r2SCAN+rVV10 with HSE06 band edges predicts that a film of hexagonal NbN(101̄1) on orthorhombic RuGa₂(111) (remark: this method failed a lab check: a barrier's change between two metals on one substrate) has an electron barrier of 0.548 eV and a hole barrier of 0.0409 eV.
r2SCAN+rVV10 with HSE06 band edges gives a film of ZrSi2-type HfGe₂(010) on fluorite-type HgF₂(110) (remark: this method failed a lab check: a barrier's change between two metals on one substrate) an electron barrier of -0.293 eV and a hole barrier of 2.78 eV.
r2SCAN with HSE06 band edges gives the interface between GdSi and SiGe(001) (remark: 4f levels left out) an electron barrier of 0.483 eV and a hole barrier of 0.552 eV.
r2SCAN+rVV10 with HSE06 band edges gives a film of fcc Au(100) on rock-salt NiO(100) (remark: this method failed a lab check: a barrier's change between two metals on one substrate) an electron barrier of 2.59 eV and a hole barrier of 2.04 eV.
r2SCAN+rVV10 with HSE06 band edges predicts that Fm-3m Ag(111) on I4/mmm Dy2O2Te(103) (remark: this method failed a lab check: a barrier's change between two metals on one substrate; 4f levels left out) has an electron barrier of 0.643 eV and a hole barrier of 1.03 eV.
r2SCAN+rVV10 with HSE06 band edges predicts that a film of α-Ga(100) on trigonal MgBe₂N₂(0001) (remark: this method failed a lab check: a barrier's change between two metals on one substrate) has an electron barrier of 3.90 eV and a hole barrier of 1.52 eV.
r2SCAN+rVV10 with HSE06 band edges predicts that a film of hexagonal Cr₂AlC(0001) on tetragonal HfO₂(101) (remark: this method failed a lab check: a barrier's change between two metals on one substrate) has an electron barrier of 2.44 eV and a hole barrier of 3.86 eV.
r2SCAN+rVV10 with HSE06 band edges predicts that a film of tetragonal Sn(101) on cubic BeS(110) (remark: this method failed a lab check: a barrier's change between two metals on one substrate) has an electron barrier of 1.67 eV and a hole barrier of 2.41 eV.
r2SCAN+rVV10 with HSE06 band edges gives a film of cubic TiIr₃(111) on rosiaite-type PbSb₂O₆(112̄0) (remark: this method failed a lab check: a barrier's change between two metals on one substrate) an electron barrier of 0.899 eV and a hole barrier of 2.32 eV.
r2SCAN+rVV10 with HSE06 band edges predicts that a film of fcc Ac(100) on cubic NaCl(100) (remark: this method failed a lab check: a barrier's change between two metals on one substrate) has an electron barrier of 1.18 eV and a hole barrier of 5.51 eV.
r2SCAN+rVV10 with HSE06 band edges gives P63/mcm Zr5Ge3(10-10) on Pnma CaZrO3(100) (remark: this method failed a lab check: a barrier's change between two metals on one substrate) an electron barrier of 1.06 eV and a hole barrier of 4.58 eV.
r2SCAN+rVV10 with HSE06 band edges predicts that a film of cubic TiN(100) on cubic NaBr(100) (remark: this method failed a lab check: a barrier's change between two metals on one substrate) has an electron barrier of 0.546 eV and a hole barrier of 4.79 eV.
r2SCAN with HSE06 band edges gives the interface between PtSi and BeTe(110) (remark: this method failed a lab check: a barrier's change between two contacts on one III–V crystal; this method failed a lab check: a barrier's change between two nitrides or other such compounds on Si or Ge) an electron barrier of 1.72 eV and a hole barrier of 0.685 eV.
r2SCAN+rVV10 with HSE06 band edges predicts that PtSe₂ monolayer supported on Cu(110) (remark: this method failed a lab check: a barrier's change between two contacts, against spectra) has an electron barrier of 0.880 eV and a hole barrier of 0.861 eV.
r2SCAN+rVV10 with HSE06 band edges gives a film of CsCl-type TbZn(100) on cubic SrO(100) (remark: this method failed a lab check: a barrier's change between two metals on one substrate; 4f levels left out) an electron barrier of 0.358 eV and a hole barrier of 4.42 eV.
r2SCAN+rVV10 with HSE06 band edges gives Fm-3m Al(100) on Fm-3m BaTe(100) (remark: this method failed a lab check: a barrier's change between two metals on one substrate) an electron barrier of 0.674 eV and a hole barrier of 1.37 eV.
r2SCAN+rVV10 with HSE06 band edges gives a film of cubic YZn(100) on rock-salt LiF(100) (remark: this method failed a lab check: a barrier's change between two metals on one substrate) an electron barrier of 5.98 eV and a hole barrier of 5.87 eV.
r2SCAN+rVV10 with HSE06 band edges gives a film of fcc Au(100) on orthorhombic Sn₂S₃(001) (remark: this method failed a lab check: a barrier's change between two metals on one substrate) an electron barrier of 0.422 eV and a hole barrier of 0.802 eV.
r2SCAN with hybrid band edges gives an AlNbO₄/GaN gate stack (remark: a learned potential made the glass; this method failed a lab check: barrier for electrons) an electron barrier of 1.29 eV.
r2SCAN+rVV10 with HSE06 band edges predicts that a film of hexagonal NbN(101̄0) on cubic SrO(100) (remark: this method failed a lab check: a barrier's change between two metals on one substrate) has an electron barrier of 3.96 eV and a hole barrier of 0.813 eV.
r2SCAN+rVV10 with HSE06 band edges predicts that a film of cubic LaPd₃(111) on cubic Si(111) (remark: this method failed a lab check: a barrier's change between two metals on one substrate) has an electron barrier of 0.643 eV and a hole barrier of 0.473 eV.
r2SCAN+rVV10 with HSE06 band edges predicts that a film of hexagonal V₂AlC(0001) on tetragonal ZnF₂(100), coincidence cell 2 (remark: this method failed a lab check: a barrier's change between two metals on one substrate) has an electron barrier of 1.51 eV and a hole barrier of 4.64 eV.
r2SCAN with hybrid band edges predicts that a La₂Si₂O₇/4H-SiC gate stack (remark: a learned potential made the glass; this method failed a lab check: barrier for electrons) has an electron barrier of 1.74 eV.
r2SCAN with HSE06 band edges gives the interface between RhGe and Si(110) an electron barrier of 0.627 eV and a hole barrier of 0.492 eV.